We ran r²SCAN on Cd on the Ga site (Cd$_{\mathrm{Ga}}$) in Pt$_5$GaP (P4/mmm) (on 1 of 4 sublattice sites) and found that its DOS within ~0.4 eV of E$_F$ is 0.230 states/eV per atom.
When a neutral Al self-interstitial (Al$_{\mathrm{i}}$) in HfPdNiAl (P$\bar{3}$m1) (32-atom supercell) is calculated with HSE, the DOS within ~0.4 eV of E$_F$ is 0.360 states/eV per atom.
When Sn on the Bi site (Sn$_{\mathrm{Bi}}$) (site 1 of 2) in AuBi$_2$As (R3m) (with 12.5% tin) is calculated with r²SCAN, the DOS within ~0.4 eV of E$_F$ is 0.440 states/eV per atom.
We ran HSE on Pd$_4$NiCuSn$_2$ (Pmmm) and found that its DOS within ~0.4 eV of E$_F$ is 0.298 states/eV per atom.
When Pt6Te7I (R3m) (far pair) is calculated with r²SCAN, the DOS within ~0.4 eV of E$_F$ is 0.336 states/eV per atom.
We ran r²SCAN+SOC on neutral antisite Rh on the In sublattice (Rh$_{\mathrm{In}}$) in IrRhIn$_2$ (P4/mmm) (32-atom supercell) and found that its DOS within ~0.4 eV of E$_F$ is 0.480 states/eV per atom.
We ran r²SCAN on neutral antisite Te on the Pd sublattice (Te$_{\mathrm{Pd}}$) (site 1 of 5) in CrPd$_{14}$Te (P4/mmm) (32-atom supercell) and found that its DOS within ~0.4 eV of E$_F$ is 1.063 states/eV per atom, its spin polarisation in the vicinity of the Fermi level is 18.40 % and its maximum spin magnetic moment on a single atom is 3.483 Bohr magnetons.
We ran optB88-vdW on Sn on the As site (Sn$_{\mathrm{As}}$) in Ti$_2$As (Pnma) (on 1 of 8 sublattice sites) and found that its DOS within ~0.4 eV of E$_F$ is 0.913 states/eV per atom.